Simulation summary

compound	space group	case	functional	theoretical smallest direct gap [eV]
ZrSi2N4	No. 11	-	HSE06@PBE	3.272
InScAl2O6	No. 14	-	PBE0+D3(BJ)	4.993
HfZrSn2O8	Pm	on the lattice of HfZrTi2O8	r²SCAN	3.328
Ga3Al5N8	P3m1	P3m1 order with 25% unlike pairs	HSE06@PBE	4.240